Calculated properties

Within DFT (PBEsol), the Ta₂PtPd₄ (100) surface (C2/m) (4.4 Å film) is found to have a workfunction of 4.60 eV.
Within DFT-LDA, the Ti₃Co₂Ga₃ (101̄0) surface (P6̄2m) (11.4 Å film) is found to have a workfunction of 4.18 eV.